DFT results

Calculations on Ge2 O3 in Pnma, no. 62 with rev-vdW-DF2 yield a formation energy of -1.51 eV per atom.
Calculations on Al4 Co1 Cu3 in P4/mmm, no. 123 with optB88-vdW (remark: doubtful: it includes the strain energy of another functional's geometry) yield a formation energy of -0.27 eV per atom.
With DFT-LDA, we obtain for Bi4 O12 Sc1 Y3 in Pm, no. 6 (remark: doubtful: it includes the strain energy of another functional's geometry) a formation energy of -2.43 eV per atom.
Calculations on TaZnAl2 in P4/mmm with DFT (PBEsol) yield a formation energy of -0.17 eV per atom.
With BEEF-vdW, we obtain for Rh3Ni3Ru2Al8 in P4/mmm a formation energy of -0.85 eV per atom.
Calculations on ordered Ba$_{0.5}$Sr$_{0.5}$TiO$_3$ in Imm2, no. 44 with DFT (r2SCAN) yield a formation energy of -3.47 eV per atom.
With DFT (PBEsol), we obtain for Hf1 O8 Si1 Ti2 in Pmmn, no. 59 a formation energy of -3.03 eV per atom.
With SevenNet-0 (machine-learned potential), we obtain for ordered Rb$_{0.5}$Na$_{0.5}$BiTi$_2$O$_6$ in Amm2, no. 38 a formation energy of -2.47 eV per atom.
With DFT-LDA, we obtain for ordered Zr$_{0.5}$Ti$_{0.5}$FeIrSi in P-4m2, no. 115 (remark: doubtful: it includes the strain energy of another functional's geometry) a formation energy of -0.69 eV per atom.
Calculations on Nb1 O5 Sb1 in P4/nmm, no. 129 with rSCAN (remark: doubtful: it includes the strain energy of another functional's geometry) yield a formation energy of -2.09 eV per atom.
Calculations on Al5 Co1 Pd4 in P4/mmm, no. 123 with DFT (r2SCAN) (remark: doubtful: it includes the strain energy of another functional's geometry) yield a formation energy of -0.81 eV per atom.
With SevenNet-0 (machine-learned potential), we obtain for Cr3 Cu2 S8 Sb1 in R-3m, no. 166 a formation energy of -0.56 eV per atom.
Calculations on Bi1 F1 Te1 in P3m1, no. 156 with PBEsol+D3(BJ) (remark: doubtful: it relaxed to a cell whose proportions differ from the given one's by over 8%) yield a formation energy of -1.14 eV per atom.
With hybrid DFT (HSE06), we obtain for BaSrCa2Se8 in P422 a formation energy of -1.47 eV per atom.
With DFT-LDA, we obtain for Ba2 Ga1 Zn1 in Imm2, no. 44 a formation energy of -0.27 eV per atom.
With hybrid DFT (HSE06), we obtain for ordered Ba$_{0.5}$Sr$_{0.5}$PtO$_3$ in P3m1, no. 156 (remark: doubtful: it includes the strain energy of another functional's geometry) a formation energy of -1.56 eV per atom.